First-principles data

With DFT-PBEsol, we obtain for a neutral Vac_Na center (14-fold site) in Pt3NaB in P6/mmm (30-atom cell, μi = μi(pure element)) a formation energy of 1.62 eV.